Q: What does r²SCAN give for the Mössbauer hyperfine parameters of 193Ir in orthorhombic Sc6NiIr5 in Cmmm, no. 65?
A: The mean isomer shift δ with respect to metallic iridium is 1.33 mm/s.

Task: estimate the r²SCAN result for orthorhombic Ba4MgAu3 in Pmm2, no. 25.
Answer: Mg–Au nearest-neighbor distance 2.82 Å, smallest gold–gold separation d_min 3.11 Å and Ba–Au nearest-neighbor distance 3.43 Å

Task: estimate the r²SCAN result for rhombohedral Pd3PtAl3Ge in R3, no. 146.
Answer: ρλ along the worst axis 20.2 ×10⁻¹⁶ Ω m²

Task: estimate the r²SCAN result for cubic Ti3CuC in Pm-3m, no. 221.
Answer: interband imaginary permittivity ε″ at 3 eV 15 and interband imaginary permittivity ε″ at 5 eV 8.4

Task: estimate the r²SCAN result for CaIr3P2 in C2/m.
Answer: bare intraband plasma frequency ħω_p 2.68 eV, lowest unscreened intraband plasma energy over electric-field directions 1.50 eV, lowest plasmon energy 20.69 eV, solar absorptance at zero transmittance 51 %, daylight transmission at 10 nm thickness 25 % and hyperbolic window width 0.00 eV

Task: estimate the r2SCAN+rVV10 shifted to the HSE06 gap result for monoclinic C16H12O5Zn in P2/c, no. 13.
Answer: calculated absorption onset relative to the band gap 0.09 eV, direct optical absorption onset E_onset at 10 μm⁻¹ 2.78 eV, α_direct at λ = 589 nm 0.00 per μm and η_max of an ideal 0.5 μm thick solar cell (direct transitions only) 7.3 %

Task: estimate the r²SCAN result for cubic Sr3Pd6Al2 in Im-3m, no. 229.
Answer: Pd–Al nearest-neighbor distance 2.61 Å and Sr–Pd nearest-neighbor distance 3.11 Å

Q: What does r2SCAN shifted to the HSE06 gap give for orthorhombic KMnScS3 in Cmcm, no. 63?
A: The direct optical absorption onset E_onset at 1 μm⁻¹ is 2.95 eV, the calculated absorption onset relative to the band gap is 0.16 eV, the direct optical absorption onset E_onset at 10 μm⁻¹ is 3.12 eV, the α_direct at λ = 589 nm is 0.00 per μm and the η_max of an ideal 0.5 μm thick solar cell (direct transitions only) is 5.2 %.

Task: estimate the r²SCAN result for cubic Ni3Sb in Pm-3m, no. 221.
Answer: net magnetic moment μ 0.1 μB/atom

Q: What does r2SCAN+U give for rhombohedral EuPuF6 in R-3m, no. 166?
A: The average Bader volume per Eu atom is 17.2 Å³, the average Bader volume per Pu atom is 18.2 Å³ and the average Bader volume per F atom is 18.5 Å³.

Task: estimate the r2SCAN+rVV10 result for monoclinic C4H4Cl4O3 in P21/c, no. 14.
Answer: calculated bandgap 4.9 eV

Q: What does r2SCAN+rVV10 give for tetragonal Ba2PtSe in P4/mmm, no. 123?
A: The formation energy is -1.5 eV/atom.

Q: What does r²SCAN give for orthorhombic YMg3Ga2 in Immm, no. 71?
A: The main component V_zz of the EFG tensor at Y is 6.39 ×10²¹ V/m² and the asymmetry parameter of the electric field gradient at Y is 0.21.

Q: What does r2SCAN+rVV10 give for monoclinic FrLi3I4 in Pm, no. 6?
A: The atomic volume is 36 Å3/atom.

Q: What does r²SCAN give for tetragonal La2FeIn8 in P4/mmm, no. 123?
A: The shear elastic modulus is 33.3 GPa, the Young modulus is 83.8 GPa, the Poisson's ratio is 0.26, the density is 7.45 g/cm3, the incompressibility K is 57.7 GPa and the universal anisotropy is 0.03.

Task: estimate the r²SCAN result for hexagonal CaPd6Bi4 in P-6m2, no. 187.
Answer: plasma frequency 4.02 eV, RMS Fermi velocity 5.55 ×10⁵ m/s, λ × ρ_0 17.9 ×10⁻¹⁶ Ω m², lowest plasma frequency ω_p 3.72 eV, largest principal value of ω_p 4.55 eV and ρλ product along the best axis 14.6 ×10⁻¹⁶ Ω m²

Task: estimate the r²SCAN result for cubic MgPtCuGa in F-43m, no. 216.
Answer: interband imaginary permittivity ε″ at 0.5 eV 39, interband imaginary permittivity ε″ at 0.75 eV 36, interband imaginary permittivity ε″ at 1 eV 11, interband imaginary permittivity ε″ at 1.25 eV 5.5, interband imaginary permittivity ε″ at 1.5 eV 3.5 and interband imaginary permittivity ε″ at 2 eV 3.0

Q: What does r²SCAN give for monoclinic Ag3Sn4 in C2/m, no. 12?
A: The interband imaginary permittivity ε″ at 0.5 eV is 112, the interband imaginary permittivity ε″ at 0.75 eV is 89, the interband imaginary permittivity ε″ at 1 eV is 58, the interband imaginary permittivity ε″ at 1.25 eV is 45, the interband imaginary permittivity ε″ at 1.5 eV is 34 and the interband imaginary permittivity ε″ at 2 eV is 19.

Task: estimate the r²SCAN result for cubic TiTaCrMn in F-43m, no. 216.
Answer: bare intraband plasma frequency ħω_p 5.50 eV, lowest plasmon energy 10.51 eV, solar absorptance at zero transmittance 45 %, daylight transmission at 10 nm thickness 16 % and avg. Im ε_inter for λ from 800 to 2500 nm 15

Q: What does r²SCAN give for orthorhombic TiCrB4 in Immm, no. 71?
A: The elastic tensor component C11 is 635 GPa, the elastic tensor component C12 is 90.7 GPa, the elastic tensor component C13 is 109 GPa, the elastic tensor component C22 is 657 GPa, the elastic tensor component C23 is 87.1 GPa and the elastic tensor component C33 is 382 GPa.

Q: What does r²SCAN give for monoclinic LiBa3TcO6 in C2/c, no. 15?
A: The E above hull is 4 meV per atom, the E_coh per atom is 5.32 eV/atom and the density is 5.93 g/cm3.

Q: What does r2SCAN + SOC give for Pd14PtZn in P4/mmm?
A: The magnetocrystalline anisotropy coefficient is 1.14 MJ/m³, the MAE is 0.11 meV per magnetic atom, the anisotropy field is 12 T, the magnetic hardness parameter κ is 4.85, the theoretical maximum energy product is 12 kJ/m³ and the spin part of the magnetisation is 0.25 T.

Task: estimate the HSE result for K2AcUSe4 in P2/m.
Answer: calculated direct gap E_g^dir 1.14 eV

Q: What does HSE give for SrLuCuSe3 in Cmcm?
A: The calculated bandgap is 1.9 eV.

Q: What does r²SCAN give for ZrRhAuZn in I-4m2?
A: The bare intraband plasma frequency ħω_p is 1.92 eV, the lowest unscreened intraband plasma energy over electric-field directions is 1.71 eV, the lowest plasmon energy is 13.00 eV, the solar absorptance at zero transmittance is 45 %, the daylight transmission at 10 nm thickness is 18 % and the hyperbolic window width is 0.00 eV.

Q: What does r²SCAN give for rhombohedral V2IrC in R-3m, no. 166?
A: The N(E_F) is 0.75 per eV per atom.

Task: estimate the r2SCAN+rVV10 result for monoclinic La3SbPO in P21/m, no. 11.
Answer: ρλ along the worst axis 56.1 ×10⁻¹⁶ Ω m²

Q: What does r²SCAN give for rhombohedral SnGeO3 in R-3, no. 148?
A: The formation energy is -1.6 eV/atom.

Q: What does r²SCAN give for monoclinic RbPtPb in C2/m, no. 12?
A: The Pb 6p orbital occupancy per atom is 2.7 and the lead 6p band centre (filled states only, Fermi level at zero) is -2.16 eV.

Q: What does r²SCAN give for tetragonal Cr2MnSnN in P4/mmm, no. 123?
A: The net magnetic moment μ is 0.0 μB/atom.

Task: estimate the r²SCAN result for La2Mg4PdAu in Amm2.
Answer: K_0 56 GPa

Q: What does r2SCAN+U give for W10O29 in P2/m?
A: The average Bader volume per W atom is 8.9 Å³ and the average Bader volume per O atom is 14.8 Å³.